Computed values

With HSE06 on r2SCAN+rVV10 geometries, we obtain for Sc- and Ta-codoped o-ZrO$_{2}$ (Pca2₁), Sc at 6.25% and Ta at 6.25% of the cation sublattice (stress-free, one quasi-random Zr28Sc2Ta2O64 cell, uniform polarization reversal with oxygen crossing the cation planes, through Pbcm) a calculated band gap (at the transition state) of 5.23 eV.

With r2SCAN+rVV10, we obtain for zinc-blende Al$_{0.75}$Sc$_{0.25}$N doped with 18.8% Ca on the cation sublattice and compensated by 6.25% vacancies on the N sublattice (stress-free, one quasi-random Al27Sc12Ca9N45 cell) (remark: the same calculation in HSE06 missed its lab check) a calculated band gap (counting any defect levels) of 1.28 eV.

Calculations on anatase-structured TiO$_{2}$–SiO$_{2}$ ordered as a (001) superlattice (3 and 1 cation planes in turn, stress-free, space group C2) with HSE06 on r2SCAN+rVV10 geometries (remark: not checked against measurements) yield a calculated band gap of 3.66 eV.

Calculations on polar orthorhombic (Pca21) HfO2 with Bi on 12.5% of the cation sites and compensating vacancies on 3.12% of the O sites (stress-free, one quasi-random Hf28Bi4O62 cell) with DFT-PBEsol (remark: not checked against measurements) yield a calculated band gap (counting any defect levels) of 2.55 eV.

Calculations on Er-doped tetragonal (P42/nmc) ZrO$_{2}$ with Er on 6.25% of cation sites and compensating vacancies on 1.56% of O sites (clamped to the polar phase's (111) plane at 0% biaxial strain, in its own lowest orientation, one quasi-random Zr30Er2O63 cell) with DFT (r2SCAN) (remark: not checked against measurements; 4f levels left out) yield a calculated band gap (counting any defect levels) of 4.55 eV.

With HSE06 on r2SCAN+rVV10 geometries, we obtain for tetragonal (P42/nmc) ZrO2 (clamped to the polar phase's (101) plane at +2% biaxial strain, in its own lowest orientation) (remark: not checked against measurements) a calculated band gap of 5.60 eV.

With HSE06 on r2SCAN+rVV10 geometries, we obtain for P42/nmc-phase Hf$_{0.5}$Zr$_{0.5}$O$_{2}$ whose cation sites are 6.25% Ga and whose anion sites are 3.12% F (stress-free, one quasi-random Hf15Zr15Ga2O62F2 cell) (remark: not checked against measurements) a calculated band gap (counting any defect levels) of 5.90 eV.

Calculations on an SnS-type monolayer of GeS (relaxed from a polar start) with HSE06 on r2SCAN+rVV10 geometries (remark: not checked against measurements) yield a calculated band gap of 2.40 eV.

Calculations on Gd-doped wurtzite Al$_{0.83}$Sc$_{0.17}$N with Gd on 16.7% of cation sites (stress-free, one quasi-random Al32Sc8Gd8N48 cell) with DFT-PBEsol (remark: the same calculation in HSE06 missed its lab check; 4f levels left out) yield a calculated band gap (counting any defect levels) of 2.85 eV.

Calculations on polar orthorhombic (Pca21) ZrO2 with Ce on 6.25% of the cation sites ((001) film at +1% biaxial strain, one quasi-random Zr30Ce2O64 cell, lowest unconstrained path found for polarization reversal in 32 formula units) with HSE06 on r2SCAN+rVV10 geometries yield a calculated band gap (at the transition state) of 4.11 eV.

Calculations on P42/nmc-phase Hf$_{0.5}$Zr$_{0.5}$O$_{2}$ with 12.5% Gd and 6.25% Ge cation substitution, compensated by vacancies on 3.12% of the O sites (stress-free, one quasi-random Hf13Zr13Gd4Ge2O62 cell) with HSE06 on r2SCAN+rVV10 geometries (remark: not checked against measurements; 4f levels left out) yield a calculated band gap (counting any defect levels) of 5.52 eV.

With HSE06 on r2SCAN+rVV10 geometries, we obtain for sphalerite-type AlN with Sr and Sn occupying 4.17% and 4.17% of the cation sublattice, respectively (stress-free, one quasi-random Al44Sr2Sn2N48 cell) (remark: this method missed its lab check) a calculated band gap (counting any defect levels) of 2.96 eV.

Calculations on Be-substituted polar orthorhombic Hf$_{0.5}$Zr$_{0.5}$O$_{2}$ with Be on 9.38% of cation sites and 4.69% of the O sites vacant to compensate it (stress-free, one quasi-random Zr15Hf14Be3O61 cell) with hybrid DFT (HSE06) (remark: not checked against measurements) yield a calculated band gap (counting any defect levels) of 5.49 eV.

Calculations on vacancy-compensated Ca-doped Hf$_{0.5}$Zr$_{0.5}$O$_{2}$ (monoclinic, P21/c) with 6.25% Ca on cation sites and 3.12% vacancies on O sites (clamped to the polar phase's (001) plane at +2% biaxial strain, in its own lowest orientation, one quasi-random Hf15Zr15Ca2O62 cell) with DFT (LDA) (remark: not checked against measurements) yield a calculated band gap (counting any defect levels) of 3.68 eV.

Calculations on polar orthorhombic Hf$_{0.5}$Zr$_{0.5}$O$_{2}$ (space group Pca2₁) ((001) film at 0% biaxial strain, one quasi-random Hf16Zr16O64 cell, uniform polarization reversal with the polar and spacer layers swapping roles) with HSE06 on r2SCAN+rVV10 geometries yield a calculated band gap (at the transition state) of 6.08 eV.

With HSE06 on r2SCAN+rVV10 geometries, we obtain for Mg-doped tetragonal (P42/nmc) HfO$_{2}$ with Mg on 3.12% of cation sites and compensating vacancies on 1.56% of O sites (clamped to the polar phase's (111) plane at +3% biaxial strain, in its own lowest orientation, one quasi-random Hf31MgO63 cell) (remark: not checked against measurements; the tetragonal cell is distorted, and is tetragonal only on average) a calculated band gap (counting any defect levels) of 5.76 eV.